| Compound | Case | Functional | Remark | Potential step ΔV (upper minus lower vacuum) [mV] |
|---|---|---|---|---|
| bilayer of GaSe-type Ga2SSe (S-Ga-Ga-Se from the bottom) on PtSe2 midway between AbC AccA and AbC BaaB stacking | registry given bottom first, anions in caps, strained to a shared lattice constant a | rev-vdW-DF2 | not checked against measurements | 359.7 |
| vertically stacked bilayer of ZrSSe over PtSe<sub>2</sub> (ZrSSe ordered S-Zr-Se from below) at the midway point between AbC AbC and AbC BcA stacking | registry given bottom first, anions in caps, strained to a shared lattice constant a | optB86b-vdW | not checked against measurements | -90.3 |
| bilayer of H-WSTe (Te-W-S from the bottom) on H-WSTe (S-W-Te from the bottom) in AbA BcB stacking | stacking listed bottom to top, anions in uppercase | rev-vdW-DF2 in Quantum ESPRESSO on VASP's geometries | not checked against measurements; a Janus layer's step is sensitive to this code's pseudopotentials | -17.1 |
| SnSSe (S/Sn/Se, bottom to top) atop monolayer ZrSe<sub>2</sub>, AbC CaB stacking | registry given bottom first, anions in caps, strained to a shared lattice constant a | optB86b-vdW | not checked against measurements; rough, as the gap is nearly or fully closed | 374.4 |
| SnSSe (S/Sn/Se, bottom to top) atop monolayer HfSe<sub>2</sub>, AbC CaB stacking | registry given bottom first, anions in caps, strained to a shared lattice constant a | optB86b-vdW | not checked against measurements | 351.4 |
| bilayer of GaSe-type GaInS2 (S-Ga-In-S from the bottom) in AbbA CaaC stacking | stacking listed bottom to top, anions in uppercase | HSE06-D3(BJ) on r2SCAN+rVV10 geometries | not checked against measurements | -836.7 |
| antiparallel bilayer of GaSe-type AlSe on PtSe2 in AbC CbbC stacking | registry given bottom first, anions in caps, strained to a shared lattice constant a | optB86b-vdW | not checked against measurements | 111.9 |